Simulation summary

* CHCHCH adsorbate on the Si termination of hexagonal MoSi2(10-11): rev-vdW-DF2 shortest adsorbate-to-substrate C–Si bond distance 1.86 angstrom, shortest adsorbate-to-substrate C–Mo bond distance 2.38 angstrom, longest intra-adsorbate C-H bond length 1.10 angstrom, d_max(C-C) within the adsorbate 1.44 angstrom
* CH2C(NH)NH2 adsorbed on Ni/Si-terminated NiSi(111): rev-vdW-DF2 shortest adsorbate-to-substrate C–Si bond distance 2.00 angstrom, shortest adsorbate-to-substrate N–Si bond distance 1.85 angstrom, carbon–hydrogen bond length in the adsorbate 1.10 angstrom, length of the C–C bond in the adsorbed state 1.47 angstrom, carbon–nitrogen bond length in the adsorbate 1.34 angstrom, longest intra-adsorbate N-H bond length 1.03 angstrom
* CF/C54-TiSi2(001) adsorption system with a bare substrate, coverage 0.64 per nm², intact: rev-vdW-DF2 (remark: may include a relaxation of the slab itself; the thin slab distorts; the surface is metastable, as it has a lower form; at best metastable, as a reacted form is lower in r2SCAN+rVV10) shortest C(adsorbate)-Si(surface) bond length 1.86 angstrom
* CHOH adsorbate on NiSi2(111), Si-terminated: rev-vdW-DF2 shortest adsorbate-to-substrate C–Si bond distance 1.83 angstrom, carbon–hydrogen bond length in the adsorbate 1.10 angstrom, carbon–oxygen bond length in the adsorbate 1.35 angstrom, oxygen–hydrogen bond length in the adsorbate 0.99 angstrom